Relaxed structures from a DFT study of these cases:
- WOCl4 adsorbed on a full inhibitor layer of butanethiol (bound by BuSH → C4H9S* + ½ H2; 6.1 per nm²) on bare W(110)
- the reaction WOCl4 → WOCl3* + Cl* at a full inhibitor layer of butanethiol (bound by BuSH → C4H9S* + ½ H2; 6.1 per nm²) on bare W(110)
- the reaction [C4H9S]* + WOCl4 → Cl* + [C4H9S]WOCl3 at a full inhibitor layer of butanethiol (bound by BuSH → C4H9S* + ½ H2; 6.1 per nm²) on bare W(110)
- WOCl4 adsorbed on a full inhibitor layer of butanethiol (bound by BuSH → C4H9S* + ½ H2; 6.1 per nm²), less one molecule per cell, on bare W(110)
- the reaction WOCl4 → WOCl3* + Cl* at a full inhibitor layer of butanethiol (bound by BuSH → C4H9S* + ½ H2; 6.1 per nm²), less one molecule per cell, on bare W(110)
- the reaction WOCl4 → WOCl4* (between the inhibitors) at a full inhibitor layer of butanethiol (bound by BuSH → C4H9S* + ½ H2; 6.1 per nm²), less one molecule per cell, on bare W(110)
- the reaction [C4H9S]* + WOCl4 → Cl* + [C4H9S]WOCl3 at a full inhibitor layer of butanethiol (bound by BuSH → C4H9S* + ½ H2; 6.1 per nm²), less one molecule per cell, on bare W(110)

They can include metastable forms and reference structures, such as a clean host or a free molecule. Learned potentials proposed many of the starting structures, and made any amorphous part.

A slab (C32ClH72S8W84), relaxed in r2SCAN+rVV10 with the first 42 atoms held:
197
Lattice="12.9382 0 0 -5.9863 11.47 0 0 0 32.5" pbc="T T F"
W 3.862 0.273 6
W 11.586 0.819 6
W 6.373 1.365 6
W 1.159 1.912 6
W 8.883 2.458 6
W 3.669 3.004 6
W -1.545 3.55 6
W 6.179 4.096 6
W 0.965 4.643 6
W 8.69 5.189 6
W 3.476 5.735 6
W -1.738 6.281 6
W 5.986 6.827 6
W 0.772 7.374 6
W 8.497 7.92 6
W 3.283 8.466 6
W -1.931 9.012 6
W 5.793 9.558 6
W 0.579 10.104 6
W -4.635 10.651 6
W 3.09 11.197 6
W 0 0 8.235
W 7.724 0.546 8.235
W 2.51 1.092 8.235
W 10.235 1.639 8.235
W 5.021 2.185 8.235
W -0.193 2.731 8.235
W 7.531 3.277 8.235
W 2.317 3.823 8.235
W 10.042 4.37 8.235
W 4.828 4.916 8.235
W -0.386 5.462 8.235
W 7.338 6.008 8.235
W 2.124 6.554 8.235
W -3.09 7.101 8.235
W 4.635 7.647 8.235
W -0.579 8.193 8.235
W 7.145 8.739 8.235
W 1.931 9.285 8.235
W -3.283 9.832 8.235
W 4.441 10.378 8.235
W -0.772 10.924 8.235
W 3.705 2.976 10.423
W -1.745 6.292 10.443
W 5.772 9.569 10.447
W -4.627 10.64 10.442
W 3.868 0.268 10.458
W 11.595 0.842 10.474
W 6.38 1.332 10.484
W 1.132 1.931 10.451
W 8.87 2.462 10.455
W -1.552 3.549 10.532
W 6.173 4.094 10.466
W 0.968 4.636 10.478
W 8.691 5.209 10.483
W 3.471 5.741 10.477
W 5.982 6.836 10.478
W 0.765 7.354 10.501
W 8.487 7.925 10.474
W 3.281 8.441 10.474
W -1.928 9.019 10.493
W 0.594 10.089 10.469
W 3.103 11.207 10.485
W 2.395 3.762 12.546
W 0.01 0.002 12.607
W 2.52 1.105 12.585
W 7.535 3.24 12.638
W 10.017 4.381 12.637
W 7.29 5.956 12.646
W -0.607 8.227 12.642
W 1.91 9.262 12.635
W -3.326 9.835 12.634
W 4.426 10.339 12.592
W 7.728 0.535 12.655
W 5.043 2.221 12.686
W 4.873 4.914 12.659
W -0.526 5.528 12.737
W 2.128 6.517 12.724
W -3.133 7.112 12.739
W 4.606 7.634 12.687
W 7.078 8.781 12.667
W 10.2 1.619 12.762
W -0.134 2.807 12.791
W -0.785 10.946 12.794
S 1.046 4.546 14.304
S 11.928 1.154 14.395
S 8.06 7.502 14.424
S -2.607 11.324 14.428
S 9.067 2.978 14.533
S 0.958 10.526 14.519
S -1.387 6.915 14.585
S 4.565 3.529 14.703
Cl 3.391 7.149 14.881
H 5.889 10.093 15.593
H 8.438 0.603 15.697
H -1.98 3.886 15.735
H 9.648 5.073 15.659
H 6.415 4.685 15.774
H 0.588 7.605 15.802
C 9.884 4.029 15.874
H -0.694 8.809 15.943
H 4.248 10.605 15.887
C 7.497 0.12 15.972
C -0.477 7.742 16.01
H 6.724 0.888 16.063
H 6.471 2.941 16.086
C 5.816 3.814 16.053
C 1.366 4.641 16.122
C 8.418 8.16 16.142
H -3.481 8.493 16.087
C 2.981 0.214 16.209
C 11.713 0.675 16.172
H 2.453 4.731 16.177
H 7.77 9.036 16.212
H 3.047 1.305 16.259
C 5.273 10.704 16.266
H -4.054 11.381 16.301
H 1.304 2.526 16.4
H 0.908 5.564 16.47
H -0.246 0.82 16.632
H 11.003 1.38 16.61
H -0.228 3.323 16.683
C 0.85 3.419 16.843
H 5.504 8.104 17.044
H 2.368 9.93 17.015
H -2.123 9.951 17.143
H -1.088 11.374 17.099
C 9.387 3.565 17.229
H -0.944 6.033 17.229
H 8.857 6.342 17.2
H 7.161 6.787 17.213
C 1.639 10.723 17.206
H 9.397 2.469 17.261
H 8.338 3.849 17.345
H 4.484 4.944 17.299
C -0.931 7.126 17.319
C 8.175 7.193 17.28
C -2.12 11.042 17.251
C 5.059 4.011 17.355
H 0.689 10.214 17.397
H 4.322 3.203 17.464
H -1.97 7.413 17.512
H 3.908 8.574 17.572
C 5.382 10.167 17.69
C 4.971 8.704 17.784
H 6.421 10.288 18.023
H 8.969 0.578 18.234
H -1.678 3.898 18.234
C 1.146 3.477 18.339
H 0.966 7.193 18.339
C 8.033 0.048 18.443
C 10.198 4.098 18.406
H 4.782 10.776 18.374
H 2.229 3.532 18.49
H 6.699 4.819 18.492
H 10.11 5.187 18.458
C -0.066 7.525 18.511
H 7.288 0.83 18.635
C 5.946 4.032 18.595
C 8.365 7.897 18.625
H -0.02 8.615 18.577
H 7.739 8.794 18.644
H 3.352 1.039 18.736
H 0.965 1.346 18.689
H 6.499 3.088 18.658
H -3.539 8.253 18.703
C -2.581 11.416 18.658
H 0.737 4.407 18.752
H 5.172 8.29 18.776
H -3.602 11.047 18.808
H -0.514 2.243 19.009
C 0.575 2.282 19.092
H 2.973 9.871 19.506
H -0.654 11.245 19.628
H 9.918 2.395 19.72
C 9.767 3.478 19.729
H -1.634 9.78 19.723
C 2.218 10.642 19.677
H 4.595 5.192 19.833
H -0.623 5.864 19.797
H 8.629 6.115 19.845
H 6.977 6.727 19.809
C -0.592 6.956 19.822
C 8.027 7.026 19.828
C -1.673 10.872 19.751
H 8.705 3.657 19.919
C 5.15 4.25 19.874
H 1.287 10.132 19.932
H 4.422 3.447 20.023
H -1.612 7.301 20.017
H 0.828 2.318 20.154
H 2.526 11.228 20.546
H 10.332 3.887 20.569
H 0.029 7.255 20.669
H -2.02 11.167 20.743
H 5.796 4.281 20.754
H 8.204 7.56 20.764

A molecule (C4Cl3H9OSW), relaxed in r2SCAN+rVV10:
19
C4Cl3H9OSW
C 0.372 1.084 2.541
C -0.006 0.594 1.15
C -0.439 -0.865 1.156
C -0.91 -1.388 -0.195
S 0.456 -1.519 -1.404
H -0.473 1.007 3.228
H 1.192 0.493 2.955
H 0.691 2.127 2.52
H 0.847 0.718 0.475
H -0.812 1.209 0.738
H 0.375 -1.494 1.533
H -1.274 -0.994 1.854
H -1.692 -0.763 -0.621
H -1.28 -2.412 -0.108
W 0.415 0.254 -2.846
O -0.99 0.839 -2.082
Cl 1.7 2.05 -2.387
Cl 2.361 -0.9 -3.639
Cl -0.533 -0.04 -4.87

A slab (C32Cl4H72OS8W85), relaxed in r2SCAN+rVV10 with the first 42 atoms held:
202
Lattice="12.9382 0 0 -5.9863 11.47 0 0 0 30" pbc="T T F"
W 3.862 0.273 6
W 11.586 0.819 6
W 6.373 1.365 6
W 1.159 1.912 6
W 8.883 2.458 6
W 3.669 3.004 6
W -1.545 3.55 6
W 6.179 4.096 6
W 0.965 4.643 6
W 8.69 5.189 6
W 3.476 5.735 6
W -1.738 6.281 6
W 5.986 6.827 6
W 0.772 7.374 6
W 8.497 7.92 6
W 3.283 8.466 6
W -1.931 9.012 6
W 5.793 9.558 6
W 0.579 10.104 6
W -4.635 10.651 6
W 3.09 11.197 6
W 0 0 8.235
W 7.724 0.546 8.235
W 2.51 1.092 8.235
W 10.235 1.639 8.235
W 5.021 2.185 8.235
W -0.193 2.731 8.235
W 7.531 3.277 8.235
W 2.317 3.823 8.235
W 10.042 4.37 8.235
W 4.828 4.916 8.235
W -0.386 5.462 8.235
W 7.338 6.008 8.235
W 2.124 6.554 8.235
W -3.09 7.101 8.235
W 4.635 7.647 8.235
W -0.579 8.193 8.235
W 7.145 8.739 8.235
W 1.931 9.285 8.235
W -3.283 9.832 8.235
W 4.441 10.378 8.235
W -0.772 10.924 8.235
W 3.278 8.457 10.448
W 3.857 0.276 10.453
W 11.583 0.813 10.482
W 6.376 1.356 10.457
W 1.166 1.912 10.492
W 8.883 2.465 10.466
W 3.683 3.005 10.46
W -1.547 3.557 10.492
W 6.17 4.101 10.46
W 0.957 4.628 10.481
W 8.695 5.185 10.453
W 3.463 5.727 10.497
W -1.744 6.294 10.46
W 5.983 6.826 10.464
W 0.771 7.358 10.497
W 8.487 7.918 10.457
W -1.923 9.006 10.46
W 5.8 9.567 10.485
W 0.58 10.101 10.464
W -4.628 10.654 10.466
W 3.094 11.207 10.485
W 7.708 0.554 12.612
W 2.517 1.085 12.618
W 5.017 2.172 12.649
W -0.224 2.68 12.616
W 7.514 3.268 12.641
W 10.031 4.372 12.618
W 4.827 4.928 12.646
W 7.341 5.995 12.645
W 2.163 6.618 12.617
W -3.1 7.092 12.649
W -0.568 8.199 12.646
W 7.16 8.729 12.611
W -3.284 9.813 12.641
W 4.408 10.322 12.619
W -0.786 10.921 12.645
W 4.633 7.625 12.687
W 1.912 9.274 12.687
W 10.215 1.631 12.784
W 2.334 3.804 12.78
W -0.411 5.468 12.78
W 6.953 11.449 12.784
S 0.572 3.994 14.436
S 11.157 0.109 14.5
S 9.067 3.137 14.532
S 4.131 3.48 14.52
S -1.525 6.91 14.517
S 6.365 7.267 14.474
S 0.792 10.643 14.475
S -4.115 11.131 14.534
H 6.662 1.229 15.704
H 8.24 8.116 15.705
H 3.778 0.457 15.758
H 5.868 4.573 15.765
H 8.886 5.19 15.764
H -1.333 8.945 15.778
H 3.101 9.839 15.849
C 7.188 0.295 15.922
H 8.262 0.488 15.878
H 10.504 4.488 15.949
C 7.168 8.154 15.919
H 4.579 8.939 15.854
H 6.844 9.195 15.87
C 2.708 0.509 15.983
H 2.401 1.557 15.956
C 9.434 4.268 15.982
C 4.815 4.397 16.006
H 4.291 5.356 16.032
C -1.015 7.924 16.01
H 0.077 7.888 16.036
C 0.53 3.928 16.285
C 4.838 11.031 16.262
H 0.258 1.799 16.431
H -1.236 2.706 16.425
C 4.054 9.743 16.378
H 1.576 3.944 16.598
H 0.068 4.867 16.6
H 10.307 0.41 16.716
H 5.829 10.963 16.716
C -0.211 2.713 16.812
H 5.092 2.596 17.137
H -2.749 7.348 17.131
H 7.938 3.389 17.24
H 7.201 6.469 17.244
C 6.798 7.489 17.227
H -3.34 10.244 17.241
H -0.314 11.021 17.241
C 0.776 11.131 17.228
C 4.641 3.588 17.273
C 9.012 3.612 17.279
C -1.661 7.389 17.269
H 5.711 7.385 17.299
H 1.184 10.118 17.301
C -3.653 11.295 17.28
H 9.517 2.644 17.383
H -4.745 11.28 17.386
H 3.576 3.416 17.467
H -1.335 6.359 17.45
H 3.536 7.219 17.472
H 2.04 8.137 17.453
C 3.807 9.347 17.833
C 3.012 8.053 17.948
C -0.204 2.729 18.34
H 6.316 4.501 18.27
H 8.404 8.373 18.346
H -1.592 9.281 18.299
H 4.039 0.526 18.393
C 7.215 0.481 18.431
H 8.304 0.608 18.392
H 6.802 1.491 18.352
H 8.823 5.446 18.393
C 7.317 8.271 18.429
H 4.762 9.24 18.356
H 6.925 9.294 18.389
H 3.277 10.152 18.351
C 2.948 0.51 18.498
H 2.637 1.56 18.517
C 5.264 4.279 18.484
C 9.326 4.477 18.497
H 10.397 4.7 18.514
C -1.329 8.235 18.497
H 4.773 5.246 18.642
H 12.498 0.595 18.694
H 10.98 1.494 18.705
H 0.83 2.773 18.693
H -0.665 3.656 18.694
H -0.247 8.216 18.669
C 12.035 1.542 18.985
H 2.836 7.784 18.989
O 1.13 5.562 19.177
H 5.645 2.476 19.636
H -3.134 7.757 19.608
C 5.146 3.441 19.747
C -2.05 7.733 19.738
H 7.856 3.593 19.828
C 8.924 3.819 19.809
H 7.341 6.608 19.825
C 6.94 7.623 19.753
H -3.121 10.266 19.828
H -0.254 11.202 19.83
C -3.427 11.314 19.81
C 0.831 11.313 19.755
H 5.855 7.552 19.862
H 1.267 10.316 19.86
H 9.466 2.882 19.959
H 4.102 3.249 19.992
H -1.768 6.704 19.962
H -4.508 11.349 19.962
H 12.089 1.619 20.072
H 7.149 0.445 20.603
H 5.585 3.952 20.604
H 7.326 8.193 20.6
H -1.8 8.33 20.614
H 3.024 0.348 20.659
H 9.15 4.465 20.658
W 1.287 5.471 20.853
Cl 1.854 3.255 21.296
Cl 3.511 5.99 21.268
Cl -0.823 4.865 21.614
Cl 0.828 7.614 21.6

A slab (C32Cl4H72OS8W85), relaxed in r2SCAN+rVV10 with the first 42 atoms held:
202
Lattice="12.9382 0 0 -5.9863 11.47 0 0 0 30" pbc="T T F"
W 3.862 0.273 6
W 11.586 0.819 6
W 6.373 1.365 6
W 1.159 1.912 6
W 8.883 2.458 6
W 3.669 3.004 6
W -1.545 3.55 6
W 6.179 4.096 6
W 0.965 4.643 6
W 8.69 5.189 6
W 3.476 5.735 6
W -1.738 6.281 6
W 5.986 6.827 6
W 0.772 7.374 6
W 8.497 7.92 6
W 3.283 8.466 6
W -1.931 9.012 6
W 5.793 9.558 6
W 0.579 10.104 6
W -4.635 10.651 6
W 3.09 11.197 6
W 0 0 8.235
W 7.724 0.546 8.235
W 2.51 1.092 8.235
W 10.235 1.639 8.235
W 5.021 2.185 8.235
W -0.193 2.731 8.235
W 7.531 3.277 8.235
W 2.317 3.823 8.235
W 10.042 4.37 8.235
W 4.828 4.916 8.235
W -0.386 5.462 8.235
W 7.338 6.008 8.235
W 2.124 6.554 8.235
W -3.09 7.101 8.235
W 4.635 7.647 8.235
W -0.579 8.193 8.235
W 7.145 8.739 8.235
W 1.931 9.285 8.235
W -3.283 9.832 8.235
W 4.441 10.378 8.235
W -0.772 10.924 8.235
W 3.277 8.457 10.446
W 3.857 0.276 10.452
W 11.582 0.812 10.483
W 6.376 1.357 10.458
W 1.165 1.912 10.491
W 8.883 2.466 10.465
W 3.682 3.004 10.459
W -1.548 3.557 10.492
W 6.171 4.101 10.46
W 0.957 4.628 10.481
W 8.695 5.185 10.453
W 3.464 5.726 10.497
W -1.744 6.293 10.459
W 5.983 6.825 10.463
W 0.77 7.358 10.497
W 8.487 7.919 10.459
W -1.923 9.007 10.459
W 5.801 9.566 10.486
W 0.579 10.101 10.463
W -4.627 10.655 10.465
W 3.093 11.208 10.486
W 7.709 0.553 12.615
W 2.516 1.086 12.618
W 5.018 2.172 12.648
W -0.224 2.68 12.613
W 7.514 3.268 12.641
W 10.033 4.371 12.62
W 4.828 4.93 12.646
W 7.342 5.995 12.644
W 2.164 6.62 12.615
W -3.1 7.093 12.647
W -0.566 8.2 12.646
W 7.158 8.729 12.614
W -3.283 9.812 12.641
W 4.406 10.318 12.615
W -0.786 10.921 12.643
W 4.633 7.624 12.685
W 1.912 9.273 12.685
W 10.212 1.63 12.785
W 2.336 3.8 12.781
W -0.415 5.467 12.781
W 6.955 11.446 12.785
S 0.574 3.997 14.43
S 11.154 0.107 14.493
S 9.063 3.132 14.534
S 4.128 3.481 14.519
S -1.525 6.906 14.515
S 6.362 7.264 14.476
S 0.788 10.64 14.475
S -4.119 11.124 14.534
H 3.773 0.464 15.75
H 6.647 1.224 15.703
H 8.238 8.123 15.699
H 5.845 4.61 15.761
H 8.864 5.179 15.77
H -1.306 8.936 15.778
C 7.177 0.292 15.921
H 8.251 0.489 15.88
H 2.393 1.562 15.942
H 10.494 4.499 15.944
C 7.166 8.163 15.912
H 4.582 8.948 15.874
H 6.842 9.204 15.854
H 3.101 9.844 15.861
C 2.703 0.515 15.975
C 9.427 4.265 15.983
C 4.797 4.412 16.004
H 4.252 5.359 16.029
C -1.006 7.91 16.011
H 0.085 7.855 16.039
C 0.529 3.932 16.278
C 4.837 11.048 16.256
H 0.267 1.802 16.431
H -1.232 2.702 16.404
C 4.056 9.758 16.388
H 1.574 3.951 16.596
H 0.063 4.869 16.591
H 10.302 0.431 16.7
H 5.828 10.988 16.712
C -0.212 2.715 16.803
H 5.102 2.615 17.133
H -2.751 7.352 17.125
H 7.957 3.345 17.245
H 7.196 6.489 17.249
C 6.795 7.508 17.225
H -3.336 10.257 17.244
H -0.325 11.002 17.231
C 0.764 11.124 17.225
C 4.643 3.602 17.273
C 9.022 3.603 17.283
C -1.664 7.388 17.27
H 5.707 7.406 17.298
H 1.182 10.115 17.301
C -3.653 11.307 17.277
H 9.559 2.654 17.396
H -4.744 11.289 17.385
H 3.582 3.421 17.48
H -1.343 6.359 17.464
H 3.556 7.249 17.539
H 2.054 8.158 17.509
C 3.817 9.386 17.851
C 3.03 8.091 17.998
H 6.759 1.483 18.347
C -0.221 2.739 18.331
H 6.323 4.525 18.252
H 8.401 8.4 18.337
H -1.597 9.291 18.276
C 7.186 0.48 18.43
H 4.039 0.556 18.378
H 8.273 0.623 18.397
H 8.751 5.429 18.39
C 7.315 8.297 18.421
H 4.776 9.296 18.371
H 6.922 9.32 18.376
H 3.286 10.199 18.356
C 2.948 0.532 18.489
H 2.629 1.579 18.507
C 5.274 4.301 18.476
C 9.301 4.487 18.496
H 10.36 4.763 18.509
C -1.336 8.248 18.49
H 4.781 5.266 18.634
H 12.525 0.604 18.7
H 10.987 1.468 18.694
H 0.809 2.805 18.694
H -0.704 3.658 18.674
H -0.255 8.232 18.666
C 12.039 1.542 18.98
H 2.863 7.845 19.047
O 1.276 5.501 19.13
H 5.669 2.503 19.633
H -3.144 7.775 19.596
C 5.171 3.468 19.744
C -2.062 7.766 19.736
H 7.889 3.508 19.823
C 8.936 3.815 19.812
H 7.349 6.646 19.83
C 6.941 7.657 19.75
H -3.115 10.287 19.818
H -0.283 11.187 19.822
C -3.413 11.337 19.805
C 0.802 11.309 19.752
H 5.856 7.579 19.859
H 1.248 10.317 19.86
H 9.549 2.927 19.98
H 4.13 3.276 20.001
H -1.769 6.747 19.988
H -4.492 11.38 19.972
H 12.084 1.629 20.067
H 3.053 0.366 20.648
H 7.109 0.444 20.602
H 5.619 3.984 20.594
H 7.322 8.236 20.593
H -1.826 8.387 20.6
H 9.102 4.487 20.655
W 1.346 5.436 20.813
Cl 1.897 3.231 21.319
Cl 3.541 5.977 21.331
Cl -0.8 4.827 21.474
Cl 0.835 7.585 21.51

A slab (C32Cl4H72OS8W85, net moment 0.8 μB), relaxed in r2SCAN+rVV10 with the first 42 atoms held:
202
Lattice="12.9382 0 0 -5.9863 11.47 0 0 0 30" pbc="T T F"
W 3.862 0.273 6
W 11.586 0.819 6
W 6.373 1.365 6
W 1.159 1.912 6
W 8.883 2.458 6
W 3.669 3.004 6
W -1.545 3.55 6
W 6.179 4.096 6
W 0.965 4.643 6
W 8.69 5.189 6
W 3.476 5.735 6
W -1.738 6.281 6
W 5.986 6.827 6
W 0.772 7.374 6
W 8.497 7.92 6
W 3.283 8.466 6
W -1.931 9.012 6
W 5.793 9.558 6
W 0.579 10.104 6
W -4.635 10.651 6
W 3.09 11.197 6
W 0 0 8.235
W 7.724 0.546 8.235
W 2.51 1.092 8.235
W 10.235 1.639 8.235
W 5.021 2.185 8.235
W -0.193 2.731 8.235
W 7.531 3.277 8.235
W 2.317 3.823 8.235
W 10.042 4.37 8.235
W 4.828 4.916 8.235
W -0.386 5.462 8.235
W 7.338 6.008 8.235
W 2.124 6.554 8.235
W -3.09 7.101 8.235
W 4.635 7.647 8.235
W -0.579 8.193 8.235
W 7.145 8.739 8.235
W 1.931 9.285 8.235
W -3.283 9.832 8.235
W 4.441 10.378 8.235
W -0.772 10.924 8.235
W 3.277 8.456 10.445
W 3.856 0.276 10.452
W 11.582 0.812 10.483
W 6.376 1.356 10.458
W 1.165 1.912 10.492
W 8.882 2.466 10.465
W 3.683 3.004 10.459
W -1.547 3.556 10.492
W 6.17 4.101 10.459
W 0.956 4.627 10.481
W 8.695 5.185 10.453
W 3.463 5.727 10.497
W -1.744 6.294 10.459
W 5.983 6.825 10.463
W 0.771 7.358 10.497
W 8.487 7.919 10.458
W -1.922 9.006 10.459
W 5.801 9.566 10.486
W 0.579 10.101 10.463
W -4.627 10.654 10.465
W 3.094 11.207 10.486
W 7.709 0.552 12.615
W 2.515 1.084 12.62
W 5.018 2.171 12.648
W -0.224 2.68 12.615
W 7.512 3.267 12.64
W 10.032 4.37 12.62
W 4.827 4.929 12.648
W 7.342 5.994 12.643
W 2.164 6.619 12.615
W -3.1 7.092 12.648
W -0.566 8.199 12.647
W 7.158 8.728 12.615
W -3.282 9.811 12.641
W 4.406 10.319 12.617
W -0.787 10.92 12.642
W 4.633 7.625 12.684
W 1.913 9.273 12.684
W 10.213 1.63 12.785
W 2.335 3.8 12.779
W -0.415 5.466 12.779
W 6.955 11.446 12.784
S 0.574 3.996 14.431
S 11.156 0.108 14.496
S 9.059 3.129 14.531
S 4.128 3.478 14.517
S -1.525 6.906 14.513
S 6.359 7.258 14.473
S 0.787 10.636 14.473
S -4.12 11.119 14.533
H 6.65 1.217 15.707
H 8.231 8.104 15.707
H 3.77 0.444 15.76
H 5.849 4.583 15.771
H 8.869 5.175 15.769
H -1.316 8.93 15.786
H 3.099 9.839 15.843
C 7.178 0.283 15.923
H 8.252 0.478 15.88
C 7.158 8.144 15.919
H 4.577 8.939 15.85
H 6.835 9.185 15.868
C 2.7 0.498 15.983
H 2.393 1.546 15.955
C 9.424 4.257 15.984
C 4.799 4.391 16.012
H 10.492 4.483 15.951
H 4.262 5.342 16.043
C -1.014 7.904 16.017
H 0.078 7.851 16.048
C 0.523 3.921 16.278
C 4.836 11.034 16.252
H 0.252 1.79 16.409
H -1.243 2.697 16.398
C 4.052 9.745 16.371
H 1.568 3.935 16.597
H 0.061 4.857 16.596
H 10.305 0.414 16.704
H 5.828 10.968 16.708
C -0.221 2.702 16.792
H 5.094 2.585 17.132
H -2.761 7.341 17.124
H 7.935 3.364 17.244
H 7.187 6.461 17.246
C 6.784 7.48 17.226
H -3.346 10.233 17.244
H -0.324 11.002 17.239
C 0.766 11.114 17.226
C 4.639 3.574 17.275
C 9.006 3.596 17.281
C -1.674 7.376 17.271
H 5.697 7.377 17.297
H 1.176 10.102 17.298
C -3.662 11.283 17.28
H 9.521 2.633 17.384
H -4.753 11.268 17.384
H 3.577 3.398 17.48
H -1.353 6.346 17.46
H 3.537 7.226 17.485
H 2.041 8.144 17.457
C 3.807 9.357 17.829
C 3.012 8.065 17.952
C -0.221 2.715 18.32
H 6.321 4.495 18.254
H 8.387 8.37 18.343
H -1.597 9.275 18.285
H 3.279 10.165 18.343
H 4.028 0.524 18.391
C 7.203 0.464 18.43
H 8.292 0.593 18.392
H 6.788 1.473 18.351
H 8.8 5.428 18.394
C 7.301 8.265 18.426
H 4.763 9.254 18.351
H 6.906 9.287 18.386
C 2.937 0.505 18.497
H 2.622 1.553 18.516
C 5.272 4.268 18.48
C 9.314 4.465 18.497
H 10.383 4.701 18.513
C -1.344 8.228 18.495
H 4.777 5.231 18.644
H 12.493 0.58 18.682
H 10.969 1.471 18.69
H 0.811 2.766 18.677
H -0.686 3.64 18.673
H -0.264 8.202 18.676
C 12.025 1.527 18.967
H 2.836 7.805 18.996
O 1.167 5.54 19.075
H 5.678 2.469 19.632
H -3.161 7.774 19.596
C 5.173 3.43 19.745
C -2.079 7.744 19.735
H 7.859 3.558 19.829
C 8.923 3.803 19.81
H 7.335 6.605 19.825
C 6.928 7.617 19.751
H -3.129 10.26 19.827
H -0.268 11.186 19.828
C -3.434 11.308 19.809
C 0.817 11.295 19.753
H 5.843 7.539 19.862
H 1.252 10.298 19.859
H 9.483 2.878 19.964
H 4.132 3.234 20.001
H -1.803 6.718 19.975
H -4.514 11.346 19.965
H 12.08 1.612 20.054
H 7.136 0.426 20.601
H 5.615 3.948 20.596
H 7.311 8.19 20.597
H -1.83 8.35 20.606
H 3.02 0.343 20.655
H 9.137 4.456 20.656
W 1.3 5.454 20.757
Cl 1.873 3.234 21.229
Cl 3.523 5.991 21.213
Cl -0.824 4.83 21.496
Cl 0.822 7.601 21.509
